We ran r²SCAN on HSE06 geometries on Se on P's site next to a vacancy of P in zinc-blende InP [F-43m] (charge +1, spin 1/2, about C1 symmetry, nucleus: In with 3 P at 2.55 to 2.60 Å and 1 In at 3.14 Å, with the most spin) (remark: this charge is never the stable one) and found that its net spin on the atom (in its Voronoi cell) is 0.210 electrons.
We ran hybrid DFT (HSE06) on a vanadium substitutional on Ti in rutile titanium dioxide (charge -1, spin 1, about D2h symmetry, nucleus: Ti with 6 O at 1.89 to 2.00 Å, 2.92 Å from the atom with the most spin, mean of 2 alike) and found that its net spin on the atom (in its Voronoi cell) is 0.015 electrons, its net s spin on the atom (in its PAW sphere) is 0.001 electrons and its net d spin on the atom (in its PAW sphere) is 0.014 electrons.
When Al_{Si} in zircon-type ZrSiO4 (charge +1, spin 1, about C2 symmetry, nucleus: Si with 4 O at 1.62 to 1.63 Å, 3.28 Å from the atom with the most spin, mean of 2 alike) is calculated with DD-PBE0 on HSE06 geometries (remark: a lower, rearranged state exists), the net spin on the atom (in its Voronoi cell) is -0.001 electrons.
We ran DD-PBE0 on HSE06 geometries on the (Mg_{Si} + Si_{C}) complex in 4H-silicon carbide [P6_3mc] (4H polytype, charge +3, spin 1/2, on the quasi-cubic site of C and the quasi-cubic site of Si, about Cs symmetry, nucleus: Si with 4 C at 1.86 to 1.89 Å, 2.86 Å from the atom with the most spin, mean of 3 alike) and found that its net spin on the atom (in its Voronoi cell) is 0.016 electrons.
We ran DD-PBE0 on HSE06 geometries on Pb_{Hf} in monoclinic hafnium oxide (charge -1, spin 1/2, about C1 symmetry, nucleus: Hf with 7 O at 1.99 to 2.25 Å, 3.93 Å from the atom with the most spin) (remark: this charge is never the stable one) and found that its net spin on the atom (in its Voronoi cell) is 0.008 electrons.
We ran DD-PBE0 on HSE06 geometries on the (Sc_{Mg} + Ti_{Mg}) complex in cubic MgO (magnesium oxide) [Fm-3m] (charge 0, spin 3/2, about C2v symmetry, nucleus: Sc with 6 O at 2.12 to 2.22 Å, part of the defect, 2.71 Å from the atom with the most spin) and found that its net spin on the atom (in its Voronoi cell) is 0.463 electrons.
We ran DD-PBE0 on HSE06 geometries on Ag on Zn's site next to a vacancy of Zn in wurtzite ZnO [P63mc] (charge +1, spin 1, about C1 symmetry, nucleus: Ag with 4 O at 1.89 to 2.25 Å, part of the defect, 4.67 Å from the atom with the most spin) (remark: the ground state is unsure) and found that its net spin on the atom (in its Voronoi cell) is 0.006 electrons.
When C on O's site next to Zr on Si's site in α-quartz SiO2 [P3221] (charge +1, spin 1/2, about C1 symmetry, nucleus: Si with 4 O at 1.59 to 1.65 Å, 2.73 Å from the atom with the most spin) is calculated with DD-PBE0 on HSE06 geometries (remark: a lower, rearranged state exists), the net spin on the atom (in its Voronoi cell) is 0.006 electrons.
When the (Hf_{La} + v_{La}) complex in A-type lanthanum oxide (charge +1, spin 1/2, about C1 symmetry, nucleus: La with 7 O at 2.26 to 2.81 Å, 3.35 Å from the atom with the most spin) is calculated with r²SCAN on HSE06 geometries (remark: a lower, rearranged state exists), the net spin on the atom (in its Voronoi cell) is 0.005 electrons.
When the (Ga_{Si} + Se_{Si}) complex in diamond cubic silicon [Fd-3m] (charge 0, spin 1/2, about C3v symmetry, nucleus: Si with 4 Si at 2.36 Å, 5.84 Å from the atom with the most spin, mean of 3 alike) is calculated with r²SCAN on HSE06 geometries (remark: probably depends on the cell's size), the net spin on the atom (in its Voronoi cell) is 0.005 electrons.
We ran DD-PBE0 on HSE06 geometries on the (Sn_{Ge} + v_{Si}) complex in zincblende SiGe [F-43m] (an ordered alloy, charge +1, spin 1/2, about Cs symmetry, nucleus: Si with 4 Ge at 2.39 to 2.40 Å, 2.4 Å from the atom with the most spin, mean of 2 alike) (remark: sensitive to the k-mesh) and found that its net spin on the atom (in its Voronoi cell) is 0.035 electrons.
When the (O_{P} + Si_{Ga}) complex in zincblende gallium phosphide (charge +1, spin 1/2, about Cs symmetry, nucleus: Ga with 4 P at 2.36 to 2.39 Å, 3.82 Å from the atom with the most spin, mean of 2 alike) is calculated with PBEsol on HSE06 geometries (remark: this charge is never the stable one), the net spin on the atom (in its Voronoi cell) is 0.011 electrons.